When the reaction O-H* + Hf(NMe2)4 → O-Hf(NMe2)3* + HNMe2 (Hf(NMe2)4 = tetrakis(dimethylamido)hafnium) at a full inhibitor layer of (dimethylamino)trimethylsilane (bound by SiMe3(NMe2) + H* → SiC3H9* + C2H7N; 3.0 per nm²), less one molecule per cell, on m-ZrO2(-111) hydroxylated with 4.5 bridging OH nm⁻² (1.33 nm² cell, gas at 10 Pa) is calculated with transition-state theory on ωB97M-V//r2SCAN+rVV10 (remark: not checked against measurements; with estimated vibrations), the Ea(from adsorbed state, 250 °C) in the Arrhenius rate law is 0.55 eV, the log10 of the rate constant from the adsorbed state in s⁻¹ at 250 °C is 7.8, the base-10 logarithm of the reverse rate coefficient in s⁻¹ at 250 °C is 7.8 and the log10 of the reaction probability per impingement at T = 250 °C is -5.5.